DFT results

According to r2SCAN+rVV10, rhombohedral GaAlAs₂ (No. 160) has a min. optical phonon freq. (Γ point) of 56 1/cm and a highest zone-centre vibrational frequency including the LO shift of 394 1/cm.